Calculated properties

formula & symmetry & method & remark & formation energy referenced to the F-43m phases of BAs and AlAs [meV/atom] \\
\hline
AlB3As4 & P-43m, no. 215 & r²SCAN+rVV10 & doubtful: it includes the strain energy of another functional's geometry & 223.2 \\